At the r²SCAN level, GeSi2 [I41/amd] (under 0.5 GPa) shows a computed band gap of 0.65 eV.
According to M06-HF, MgCdHg2Te4 [Cm] has a computed band gap of 5.44 eV.